When a neutral O-site vacancy (VO) in Cu<sub>6</sub>BiO<sub>8</sub> (Fm-3m) (30-atom host supercell, chemical potentials taken from the elemental phases) is calculated with SevenNet-0 (machine-learned potential), the E<sub>f</sub> is 1.9 eV.
When a neutral P-site vacancy (VP) (next to 2 Ga and 2 In) in ordered In<sub>0.75</sub>Ga<sub>0.25</sub>P<sub>0.5</sub>Sb<sub>0.5</sub> (Pm) (32-atom host supercell, chemical potentials taken from the elemental phases) is calculated with r2SCAN+D3(BJ)+SOC (remark: doubtful: it includes the strain energy of another functional's geometry), the E<sub>f</sub> is 1.5 eV.
When ZnPbSe<sub>2</sub> (P4/mmm) is calculated with r²SCAN, the volume per atom is 25 A^3/atom.
We ran r²SCAN on a neutral Sc vacancy (site 2 of 2) in YLuSc2O6 (R3) (40-atom cell) and found that its net μ<sub>spin</sub> per cell is 3 μB and its maximum spin magnetic moment on a single atom is 0.616 μB.
We ran optB88-vdW on a (100) thin film of hafnium digermanide (HfGe<sub>2</sub>) (roughly 8 Å in thickness, outermost Ge sites occupied by Sn) and found that its electronic density of states near the Fermi level (within about 0.2 eV) is 0.617 states/eV per atom.
We ran TM on MnFe<sub>3</sub>Se<sub>4</sub>F<sub>4</sub> (P3m1) (remark: doubtful: it includes the strain energy of another functional's geometry) and found that its formation energy from the elements is -1.0 eV atom⁻¹.
When a substitutional As impurity at the Ge site (AsGe) (7-fold site) in Pt<sub>3</sub>Ge<sub>2</sub> (Cmcm) (sublattice concentration 1/12) is calculated with PBEsol, the electronic density of states near the Fermi level (within about 0.4 eV) is 0.391 states/eV per atom.
When a neutral In-site vacancy (VIn) (site 3 of 3) in Y<sub>3</sub>In<sub>3</sub>Ga<sub>2</sub>N<sub>8</sub> (Pm) (32-atom simulation cell) is calculated with r2SCAN+D3(BJ), the net μ<sub>spin</sub> per cell is 3 μB and the maximum spin magnetic moment on a single atom is 0.736 μB.